First-principles data

Q: What does r²SCAN+rVV10 give for the RuB<sub>2</sub> (001) (Pmmn)/GeO<sub>2</sub> (110) (P4<sub>2</sub>/mnm) interface?
A: The shortest distance across is 2.02 Å and the interface dipole is -2.54 eV.

Q: What does HSE06+SOC give for the In<sub>x</sub>Ga<sub>1−x</sub>As (x = 0.625)/In<sub>0.4375</sub>Al<sub>0.5</sub>Ga<sub>0.0625</sub>As heterojunction, strained to InP (001)?
A: The electron barrier from the first layer into the second is 0.581 eV, the hole barrier from the first layer into the second is 0.279 eV, the calculated first layer's gap is 0.536 eV and the calculated second layer's gap is 1.40 eV.

Q: What does r²SCAN+rVV10 with HSE06 band edges give for Fddd RuGa2(010) on P4/mmm Ca3BN3(110)?
A: The valence offset (film less substrate) is 0.730 eV and the conduction offset (film less substrate) is 0.0279 eV.

Q: What does r²SCAN+rVV10 give for the CdCl<sub>2</sub> (0001) (R-3m)/KLuS<sub>2</sub> (0001) (R-3m) interface?
A: The work of separation is 0.252 J/m², the shortest distance across is 3.31 Å and the interface dipole is 2.31 eV.

Q: What does r²SCAN with HSE06 band edges give for Ho/InAs (001) (remark: this method failed a lab check: a barrier's change between two contacts on one III–V crystal; this method failed a lab check: a barrier's change between two nitrides or other such compounds on Si or Ge; 4f levels left out)?
A: The electron barrier is -0.416 eV and the hole barrier is 0.665 eV.

Task: estimate the r²SCAN+rVV10 result for the Pt (100) (Fm-3m)/SiB<sub>3</sub> (100) (Imma) interface.
Answer: shortest distance across 2.11 Å and interface dipole 0.515 eV

Q: What does r²SCAN+rVV10 give for the BN (0001) (P6<sub>3</sub>/mmc)/GaSe (0001) (P6<sub>3</sub>/mmc) interface?
A: The work of separation is 0.290 J/m², the shortest distance across is 3.47 Å and the interface dipole is -0.170 eV.

Task: estimate the r²SCAN+rVV10 with HSE06 band edges result for Pnma CaSnO3(100) on P21/c LaTaO4(100).
Answer: valence offset (film less substrate) -0.468 eV and conduction offset (film less substrate) -1.26 eV

Q: What does HSE06+SOC give for the In<sub>0.5625</sub>Ga<sub>0.4375</sub>As<sub>0.875</sub>P<sub>0.125</sub>/In<sub>x</sub>Ga<sub>1−x</sub>P (x = 0.9375) heterojunction, strained to InP (001)?
A: The electron barrier from the first layer into the second is 0.272 eV, the hole barrier from the first layer into the second is 0.386 eV, the calculated first layer's gap is 0.707 eV and the calculated second layer's gap is 1.36 eV.

Task: estimate the r²SCAN+rVV10 result for the CrO<sub>2</sub> (100) (P4<sub>2</sub>/mnm)/WSi<sub>2</sub> (001) (I4/mmm) interface.
Answer: work of separation 3.48 J/m², shortest distance across 1.63 Å and contact potential 1.79 eV

Task: estimate the r²SCAN+rVV10 with HSE06 band edges result for ScAl<sub>3</sub>N<sub>4</sub> (010) (Cm) [wurtzite (11-20)] contacted by Au (111) (Fm-3m) (remark: this method failed a lab check: a barrier's change between two metals on one substrate).
Answer: electron barrier 2.81 eV and hole barrier 2.23 eV

Task: estimate the r2SCAN meta-GGA result for the (013) facet of orthorhombic TiRhAs [Pnma].
Answer: surface energy 1.7 J/m²

Task: estimate the r²SCAN+rVV10 with HSE06 band edges result for GaSb (100) (F-43m) contacted by YCu<sub>5</sub> (0001) (P6/mmm), lattice match 4 (remark: this method failed a lab check: a barrier's change between two metals on one substrate).
Answer: electron barrier 0.668 eV and hole barrier -0.0541 eV

Q: What does r2SCAN meta-GGA give for Ca2SnN [Cmcm]?
A: The net moment is 0.0 μB per atom.

Q: What does r²SCAN+rVV10 with HSE06 band edges give for a film of Ni (001) on spinel-type MgAl<sub>2</sub>O<sub>4</sub> (001)?
A: The electron barrier is 3.31 eV.

Task: estimate the r²SCAN+rVV10 with HSE06 band edges result for a RbF (100) (Fm-3m)/CoAsS (010) (Pca2<sub>1</sub>) junction.
Answer: valence offset (film less substrate) -1.45 eV and conduction offset (film less substrate) 4.50 eV